DFT results

Q: What does HSE06+D3 give for AgCu2S4Sb (I-4, No. 82)?
A: The theoretical electronic band gap is 0.85 eV.